First-principles data

crystal  system  theory  remark  ionization potential [eV]
MoSe<sub>2</sub> (molybdenum(IV) selenide)  ultrathin sheet, in-plane strain: +1%, biaxial  PBEsol  -  5.40
As<sub>2</sub>SeS<sub>2</sub>  ultrathin sheet, in-plane strain: +2%, biaxial  HSE06  -  6.45
As<sub>4</sub>P<sub>3</sub>Br<sub>3</sub>  ultrathin sheet, -1.2% uniaxial strain along the shortest lattice vector  HSE06@PBE  doubtful  5.77
Hf<sub>2</sub>Zr<sub>3</sub>S<sub>10</sub>  ultrathin sheet, in-plane strain: +1.2%, biaxial  r2SCAN  -  6.86
PbSe (lead monoselenide)  ultrathin sheet, -1% in-plane uniaxial strain perpendicular to the shortest lattice vector  rVV10  -  4.57
GaSe (gallium monoselenide)  ultrathin sheet  vdW-DF-cx  -  5.81
Sb2SeTe2  sheet  LDA  doubtful  5.15
WMoSe<sub>4</sub>  ultrathin sheet  LDA  -  5.47
Bi<sub>2</sub>Se<sub>3</sub> (bismuth triselenide)  ultrathin sheet  PBEsol  -  5.93
MoWS<sub>4</sub>  ultrathin sheet  LDA  -  6.05
PtSe<sub>2</sub> (platinum(IV) selenide)  ultrathin sheet  MS2  -  5.82
GeCrTe<sub>3</sub>  ultrathin sheet, in-plane strain: +0.8%, biaxial  rSCAN  -  5.21
MnI<sub>2</sub> (manganese diiodide)  ultrathin sheet, +1% uniaxial strain along the shortest lattice vector  PBE  -  5.33
SnO (tin(II) oxide)  ultrathin sheet  LDA  -  5.28
NaBiCl<sub>4</sub> (sodium tetrachlorobismuthate)  ultrathin sheet  PBEsol  -  7.49
CdSnO<sub>2</sub>  ultrathin sheet  LDA  -  4.99
TiSnS<sub>4</sub>  ultrathin sheet  HSE06  -  6.91
HfSe2  sheet  HSE06  -  5.95
YLuCl6  sheet  r2SCAN  -  8.71
In<sub>2</sub>GaSe<sub>3</sub>  ultrathin sheet, +1% uniaxial strain along the shortest lattice vector  HSE06@PBE  -  6.24
MoSeTe  ultrathin sheet, -1.2% in-plane uniaxial strain perpendicular to the shortest lattice vector  HSE06@PBE  -  5.08
Ti<sub>3</sub>SnS<sub>8</sub>  ultrathin sheet, at the lattice parameters of Zr<sub>3</sub>SnS<sub>8</sub>  HSEsol  -  7.15
SnCdSe<sub>2</sub>  ultrathin sheet  PBEsol  doubtful  4.85
Al<sub>6</sub>Te<sub>3</sub>SeS<sub>2</sub>  ultrathin sheet  HSE06@PBE  doubtful  5.89